PBE+D3(BJ) run on platinum disulfide [P3̄m1, trigonal], 2D form, 1 layer thick finished: cleavage energy = 0.6 J/m2